First-principles data

crystal; space group; method; formation energy per atom [eV/atom]
TlFe2AuI8; No. 12; r²SCAN+U+rVV10; -0.23